Ni3CdN(100) (Pm-3m) by DFT (r2SCAN) → ΔE_H* (r2SCAN) -0.48 eV
MgNiH3(110) (Pm-3m) by DFT (r2SCAN) → ΔE_H* (r2SCAN) -0.23 eV
Zr4Sb2O(001) (I4/mmm), slab: large by DFT (r2SCAN) → ΔE_H* (r2SCAN) -0.11 eV
Ni8Sb11Te5(01-12) (R3), slab: large by DFT (r2SCAN) → ΔE_H* (r2SCAN) -0.01 eV, r²SCAN adsorption energy of CO -1.02 eV, ΔE(H*) − ΔE(CO*) computed with r2SCAN 1.02 eV